Calculated properties

- ordered PbSe0.5Te0.5 in R-3m, no. 166, neutral point defect Vac_Se, 32-atom cell, from the pure elements: PET-OMat-S (machine-learned potential) E_f 2.15 eV
- ZnCd3S3Se in Ima2, no. 46, neutral point defect Vac_S (site 2 of 2), 32-atom cell, from the pure elements: r²SCAN (remark: doubtful: it includes the strain energy of another functional's geometry) E_f 2.87 eV
- ordered Sn0.125Si0.375Ge0.5 in P-43m, no. 215, neutral point defect Sn_Ge, 32-atom cell, from the pure elements: r²SCAN (remark: doubtful: it includes the strain energy of another functional's geometry) E_f 0.59 eV
- marcasite FeTe2 in Pnnm, neutral Fe vacancy, 24-atom cell, Te-rich: GGA-PBE E_f 0.68 eV